First-principles data

Interstitial Si at the Si core of the 90° Shockley partial in SiC (F-43m) (Burgers vector 1/6⟨112⟩, line along ⟨110⟩, glide plane (111), core structure: glide set, with the double-period reconstruction, one defect per 12.3 Å of line) was studied in HSE06 on r2SCAN geometries (remark: the same calculation in r2SCAN missed its lab check in Si; the core shifts or is rebuilt, so it depends on the defects' spacing; an electronic state is unsure), where its defect–dislocation binding energy at midgap EF, q = +2 at the core and q = +3 in the bulk, positive for attraction equals 3.26 eV, its segregation energy to the dislocation for charge state +2, sign chosen so that positive means attraction equals 3.89 eV and its segregation energy to the dislocation for charge state 0, sign chosen so that positive means attraction equals 4.26 eV.

Interstitial vanadium atom at a 30° Shockley partial dislocation in Si (Fd-3m, No. 227) (Burgers vector 1/6⟨112⟩, line along ⟨110⟩, glide plane (111), core structure: glide set, with its core atoms paired along the line, one defect per 15.4 Å of line) was studied in dielectric-dependent r2SCAN hybrid on r2SCAN geometries (remark: the same calculation in r2SCAN missed its lab check), where its segregation energy to the dislocation for charge state +1, sign chosen so that positive means attraction equals 0.18 eV.